DFT results

Calculations on an isolated pair of neutral Ne and Sr atoms (lowest electronic state found, head-on collision, by centre-of-mass energy) with scalar-relativistic Hartree-Fock (remark: not checked against measurements) yield an apsis of the collision at 1 eV of 2.189 Å, an apsis of the collision at 3 eV of 1.853 Å, an apsis of the collision at 10 eV of 1.533 Å, an apsis of the collision at 30 eV of 1.233 Å, an apsis of the collision at 100 eV of 0.913 Å and an apsis of the collision at 300 eV of 0.685 Å.

With HSE06 on r2SCAN geometries, we obtain for an O atom (bonded to 4 In and 1 Zn at 2.21 to 2.38 Å) in a-InZnO (In:Zn = 5:1) (pristine, quenched model 1) (remark: such values missed their lab check; a learned potential made the glass) a ¹⁷O quadrupole coupling C_Q (eQV_zz/h) of 1.44 MHz.

Calculations on Ge-Sn bond breaking by HF(aq) in GeSn modeled as a GeF3-SnH3 cluster (associative attack at 1 molar etchant, with 3 more water molecules included explicitly) with LC-ωPBE-D3(BJ)/SMD//B3LYP-D4 (remark: this method missed its lab check; the change with temperature is unreliable) yield a decadic logarithm of the Eyring–Polanyi rate per bond in s⁻¹ at 80 °C with etchant at 1 mol dm⁻³ of -18.5.

With HSE06-D3(BJ)//r2SCAN+rVV10, we obtain for the reaction O-H* + GeH4 → O-GeH3* + H2 on amorphous Al2O3 with 7.2 OH per nm² (1.11 nm² cell) (remark: r2SCAN+rVV10 missed its lab check on barriers; a higher saddle may lie on the way; a lower path may exist; includes a surface proton's move; one patch of a glass that a learned potential made; other bonds change too; the slab has a lower form) a surface reaction barrier starting from the adsorbed state of 1.72 eV.

With r²SCAN, we obtain for an O atom (bonded to 1 In and 2 Zn; 3.81 Å from the defect) at interstitial H (charge -1; as a hydroxyl; nearest metals Ga at 2.4 Å, In at 2.6 Å, In at 2.7 Å, In at 3.2 Å and In at 3.2 Å) in a-InGaZnO (In:Ga:Zn = 2:2:1) (remark: such values missed their lab check; a learned potential made the glass; metals trap two of the electrons, and in HSE06 such forms are almost never as stable as charge +1; includes a lasting rearrangement of the glass) a ¹⁷O quadrupole coupling C_Q (eQV_zz/h) of 4.06 MHz and a ηQ of 0.80.

Calculations on Pd on Hf's site in monoclinic HfO2 (P21/c) (net spin 1 μB at charge +1 and 0 μB at charge 0) with HISS (remark: the host also self-traps holes; such values missed their lab check) yield a vertical photoionization energy for hole emission from charge state +1 of 2.19 eV.

Calculations on Y:Hf0.5Zr0.5O2 in the antipolar Pbca phase, 6.25 cation% Y, with compensating V_O on 1.56% of O sites (Hf15Zr15Y2O63 SQS supercell, one configuration, matched to the polar phase's (001) plane at +2% biaxial strain, own lowest-energy orientation) with LDA (remark: not checked against measurements) yield a calculated energy band gap (counting any defect levels) of 3.49 eV.

Calculations on the reaction Si-H + H2O → Si-OH + H2 of one molecule with one Si-H bond in Si-rich hydrogenated amorphous silicon nitride (a-SiN:H, 13 at.% H, Si52N56H16 supercell) (lowest-lying among such bonds considered) with rev-vdW-DF2 on r2SCAN+rVV10 geometries (remark: barely checked against measurements; the glass is a bond-switching model; probably about 0.2 eV too low, to judge by coupled cluster on molecules) yield a saddle-point energy (isolated molecule + pristine glass taken as zero) of 0.70 eV.

Calculations on the reaction Hthd → thd* + H* (by O-H scission, opening one of the surface's Si-O bonds; Hthd = 2,2,6,6-tetramethyl-3,5-heptanedione (enol)) on methylated amorphous SiO2 with 2.8 × 10¹⁴ Si-CH3/cm² and 1.4 × 10¹⁴ OH/cm² (SiOCH model) (in-plane cell area 1.45 nm²) with r2SCAN+rVV10 (remark: not checked against measurements; one patch of a glass that a learned potential made; the slab may have a lower form) yield an energy change of reaction from isolated reactants to adsorbed products of -0.03 eV.

With r²SCAN, we obtain for an O atom (bonded to 3 In and 1 Zn; 3.88 Å from the defect) at interstitial H (charge -1; as H on metal; nearest metals Zn at 1.5 Å, In at 2.2 Å, Zn at 2.5 Å, In at 2.6 Å and Zn at 2.8 Å) in amorphous In-Zn oxide (In:Zn = 1:2) (remark: not checked against measurements; a learned potential made the glass; usually not the lowest form at this charge; includes a lasting rearrangement of the glass; without the cell's charged background, about 0.2 eV higher per unit of positive charge; with the core hole its sign may differ) an initial-state oxygen 1s core-electron binding energy minus its mean value in the film without defects of -0.40 eV and an initial-state O 1s core-level shift (CLS) from the same atom's binding energy in the pristine structure of 0.00 eV.

Calculations on the transition state of the gas-phase ligand exchange Ru(C2H5)Cp(CO)2 + AlH(CH3)2 → RuHCp(CO)2 + Al(C2H5)(CH3)2 (via the spin-singlet route) with ωB97X-D3(BJ) yield a bond-forming Al···C distance of 2.09 Å and a Mayer's bond order for the nascent aluminum-carbon bond of 0.71.

With HSE06-D3//r2SCAN+rVV10, we obtain for HCl adsorbed on fluorinated wurtzite ZnO(10-10), with 11.9 F per nm² (coverage 0.75 per nm², intact) (remark: not checked against measurements; the surface is metastable, as it has a lower form; at best metastable, as a reacted form is lower in r2SCAN+rVV10) an Ead (negative values indicate attraction to the surface) of -0.35 eV.

With r2SCAN+rVV10, we obtain for an N atom (in F4H3MoN2; bonded to H, N and Mo) of the adsorbed product of the step N-MoF5* + N2H4 → N-MoF4(NHNH2)* + HF (earlier: MoF6 binds at N-H and loses F as HF) on β-Si3N4(0001) termination carrying 6.0 NH2 + 6.0 NH per nm² (adsorbed at an areal density of 0.67/nm²) (remark: the product may have lower forms) a d_N-H of 1.01 Å, a d_N-N of 1.38 Å, a d_N-Mo of 1.95 Å and a z − z(top heavy atom of the adsorbate-free surface) of 2.6 Å.

Calculations on gaseous SeEt2 (name: diethylselenium) with r2SCAN-D4//ωB97X-D3(BJ) (remark: not checked against measurements; the ion is at best metastable) yield an adiabatic electron affinity EA_ad (anion fragments into a weakly bound complex) of -0.45 eV and a VDE of the anion (dissociated into weakly bound fragments) of 1.92 eV.

Calculations on SiCl3OC(CH3)(CHC(CH3)(O)) adsorbate on the Si-terminated (111) surface of NiSi2 with r2SCAN+rVV10//rev-vdW-DF2 (remark: the same calculation in rev-vdW-DF2 missed its lab check on binding energies; a lower, chelated state may have been missed) yield a harmonic Gibbs free energy of adsorption at 10 Pa and 200 °C of -0.35 eV, a harmonic Gibbs free energy of adsorption at 10 Pa and 300 °C of -0.04 eV and a harmonic Gibbs free energy of adsorption at 10 Pa and 400 °C of 0.27 eV.

With scalar-relativistic Hartree-Fock, we obtain for an isolated pair of neutral Ba and Bi atoms (lowest electronic state found, relative to the separate atoms) (remark: not checked against measurements) a two-body interaction energy at 0.4 Å separation of 9653.4 eV, a two-body interaction energy at 0.45 Å separation of 6816.6 eV, a two-body interaction energy at 0.5 Å separation of 4973.3 eV, a two-body interaction energy at 0.6 Å separation of 2771.2 eV, a two-body interaction energy at 0.7 Å separation of 1627.9 eV and a two-body interaction energy at 0.8 Å separation of 1009.3 eV.